DFT results

MoN4Ta2W (#10), neutral Ta monovacancy (V_{Ta}) (site 2 of 2), simulation box of 32 atoms by r2SCAN+rVV10 → average DOS within approximately ±0.4 eV of the Fermi level 0.341 states/eV per atom
EuGe2-type barium disilicide, Ta dopant on a Ba site (Ta_{Ba}), 5.56% Ta doping by HSE06 → average DOS within approximately ±0.4 eV of the Fermi level 0.281 states/eV per atom
BLaPt3 (#99), Au dopant on a Pt site (Au_{Pt}) (9-fold site), 16.7% Au doping by WC → average DOS within approximately ±0.4 eV of the Fermi level 0.408 states/eV per atom
AuCoIr2La6 (#146) by r2SCAN+rVV10 → average DOS within approximately ±0.4 eV of the Fermi level 0.764 states/eV per atom
CoSiTa (#62) by r2SCAN → average DOS within approximately ±0.4 eV of the Fermi level 0.392 states/eV per atom
CoGa5 (I4/mcm), neutral Co vacancy, 24-atom cell by LDA → average DOS within approximately ±0.4 eV of the Fermi level 0.361 states/eV per atom
B11 TiAg (P4/nmm) by PBEsol → average DOS within approximately ±0.4 eV of the Fermi level 0.582 states/eV per atom
ikunolite (Bi4S3) (#166), neutral S monovacancy (V_{S}) (6-fold site), simulation box of 28 atoms by r2SCAN+D3(BJ)-ATM → average DOS within approximately ±0.4 eV of the Fermi level 0.254 states/eV per atom